Calculated properties

Ni6HfAl (P-6m2); DFT (PBEsol); lowest zone-center optical phonon frequency (negative if imaginary) 101.6 cm⁻¹
PbFe2Ti (Fm-3m, #225); r2SCAN meta-GGA; lowest zone-center optical phonon frequency (negative if imaginary) 202.6 cm⁻¹